Simulation summary

a free-standing (001) film of 6 cation layers cut from polar orthorhombic (Pca21) HfO2, polar axis c, 1×2 cell, with 2 × (OH⁻ added on the positive face and H⁺ added on the negative face), doped with 1 Y for Hf and 1 interstitial H per 52 Å² cell, dopants in the outermost cation layer at the polarization's negative face; r²SCAN+rVV10 (remark: this method missed its lab check; includes a rearrangement of a face with the dopants in the middle); energy of segregation from the film centre (negative if exothermic) -1.628 eV per Y